Calculated properties

crystal & symmetry & theory & Se–neighbour distance averaged over the 2 closest atoms [Å] \\
\hline
beta-Ga$_{2}$Se$_{3}$ & - & DFT (PBE) & 2.458 \\
monoclinic Bi$_{2}$Sb$_{2}$S$_{3}$Se$_{3}$ & #8 & PBE+D3(BJ) & 2.743 \\
triclinic SnGeSe$_{3}$S & #1 & DFT (PBEsol) & 2.461 \\